orthorhombic CaMo2O4 (#63) was studied in DFT (PBEsol), where its near-Fermi-level density of states (DOS, window half-width ≈ 0.4 eV) equals 0.290 states/eV per atom.
Within DFT (PBEsol), Hf3Zr3CN3 (Cm) is found to have a near-Fermi-level density of states (DOS, window half-width ≈ 0.4 eV) of 0.535 states/eV per atom.
Within r2SCAN meta-GGA, a neutral vacant Zr site (Va_Zr) in tetragonal HfSc2TiZr4 (#123) (simulation box of 32 atoms) is found to have a near-Fermi-level density of states (DOS, window half-width ≈ 0.4 eV) of 1.380 states/eV per atom.
Within r2SCAN meta-GGA, a neutral vacant Ta site (Va_Ta) (site 2 of 4) in cubic RuTa15 (#221) (simulation box of 32 atoms) is found to have a near-Fermi-level density of states (DOS, window half-width ≈ 0.4 eV) of 1.080 states/eV per atom.
Within DFT (PBEsol), rhombohedral CGaTi2 (#160) is found to have a near-Fermi-level density of states (DOS, window half-width ≈ 0.4 eV) of 0.413 states/eV per atom, an arithmetic mean of the Voigt and Reuss shear moduli of 111.3 GPa, an aggregate Young's modulus Y (VRH) of 267.3 GPa, a C11 of 319.1 GPa, a C12 of 76.03 GPa and a C13 of 66.75 GPa.
In substituting for Al (In_Al) in Cu2Sb-type manganese aluminum germanide (#129) (substituted fraction x = 1/8) was studied in r2SCAN meta-GGA, where its near-Fermi-level density of states (DOS, window half-width ≈ 0.4 eV) equals 0.380 states/eV per atom, its spin polarization near the Fermi level equals 23.87 %, its M_tot per cell equals 19.39 μ_B and its maximum local spin moment equals 2.810 μ_B.
MgSc2CSn (P2/m) was studied in DFT-LDA, where its near-Fermi-level density of states (DOS, window half-width ≈ 0.4 eV) equals 0.218 states/eV per atom.
Si substituting for Ti (Si_Ti) in 1T-titanium diselenide (substituted fraction x = 1/9) was studied in rVV10, where its near-Fermi-level density of states (DOS, window half-width ≈ 0.4 eV) equals 0.371 states/eV per atom.
A neutral vacant Ge site (Va_Ge) (site 6 of 8) in monoclinic Ge8SiSn5 (#8) (simulation box of 42 atoms) was studied in BEEF-vdW, where its near-Fermi-level density of states (DOS, window half-width ≈ 0.4 eV) equals 0.189 states/eV per atom.
Within DFT (PBEsol), rhombohedral N8Y5Zr3 (#166) is found to have a near-Fermi-level density of states (DOS, window half-width ≈ 0.4 eV) of 0.207 states/eV per atom.
Within DFT (PBEsol), BaAu4In6 (P-6m2) (remark: doubtful) is found to have a near-Fermi-level density of states (DOS, window half-width ≈ 0.4 eV) of 0.383 states/eV per atom.
A neutral vacant Se site (Va_Se) (site 2 of 5) in a sheet of Mo4NbSSe9 (simulation box of 30 atoms) was studied in DFT (PBEsol), where its near-Fermi-level density of states (DOS, window half-width ≈ 0.4 eV) equals 0.483 states/eV per atom.
Within HISS, Cd substituting for Al (Cd_Al) (next to 6 Al, 2 Nb and 4 Ti) in monoclinic Al5NbTi4 (#8) (substituted fraction x = 1/15) is found to have a near-Fermi-level density of states (DOS, window half-width ≈ 0.4 eV) of 0.487 states/eV per atom.
As substituting for Ge (As_Ge) in trigonal CGeHf3N (#164) (substituted fraction x = 1/6) was studied in HSE06 hybrid DFT, where its near-Fermi-level density of states (DOS, window half-width ≈ 0.4 eV) equals 0.285 states/eV per atom.
rhombohedral Al3Co3Si (#166) was studied in AM05, where its near-Fermi-level density of states (DOS, window half-width ≈ 0.4 eV) equals 0.590 states/eV per atom, its spin polarization near the Fermi level equals -0.75 % and its maximum local spin moment equals 0.244 μ_B.
Within HSE12, Li substituting for Mg (Li_Mg) in trigonal AlGe2MgY (#156) (doped with 11.1% lithium) is found to have a near-Fermi-level density of states (DOS, window half-width ≈ 0.4 eV) of 0.099 states/eV per atom.
V18CuNi2P3 (P3) was studied in vdW-DF2, where its near-Fermi-level density of states (DOS, window half-width ≈ 0.4 eV) equals 1.149 states/eV per atom.
orthorhombic C7GeSi8 (#25) was studied in DFT-LDA, where its near-Fermi-level density of states (DOS, window half-width ≈ 0.4 eV) equals 0.069 states/eV per atom.
O substituting for N (O_N) (site 1 of 5) in monoclinic Hf3N4Ti (#12) (substituted fraction x = 1/24) was studied in HSEsol, where its near-Fermi-level density of states (DOS, window half-width ≈ 0.4 eV) equals 0.301 states/eV per atom.
K substituting for Sr (K_Sr) in tetragonal Ag2CaSr (#123) (substituted fraction x = 1/8) was studied in HSE06 hybrid DFT, where its near-Fermi-level density of states (DOS, window half-width ≈ 0.4 eV) equals 0.585 states/eV per atom.
A neutral Fe vacancy (next to 3 Fe, 1 Mn and 8 Ni) in MnFe3Ni4 (P2/m) (32-atom cell) was studied in HSE06 hybrid DFT, where its near-Fermi-level density of states (DOS, window half-width ≈ 0.4 eV) equals 0.342 states/eV per atom, its spin polarization near the Fermi level equals -37.51 %, its M_tot per cell equals 58.91 μ_B and its maximum local spin moment equals 3.894 μ_B.
The neutral La self-interstitial (La_i) in hexagonal LaPtSb (#186) (simulation box of 24 atoms) was studied in HSEsol, where its near-Fermi-level density of states (DOS, window half-width ≈ 0.4 eV) equals 0.349 states/eV per atom.
C substituting for O (C_O) in rhombohedral BiLa3O (#166) (substituted fraction x = 1/7) was studied in DFT (PBEsol), where its near-Fermi-level density of states (DOS, window half-width ≈ 0.4 eV) equals 0.981 states/eV per atom.
Within WC, P substituting for S (next to 3 W) in a sheet of TaW2SnS8 (1 in 32) is found to have a near-Fermi-level density of states (DOS, window half-width ≈ 0.4 eV) of 0.327 states/eV per atom.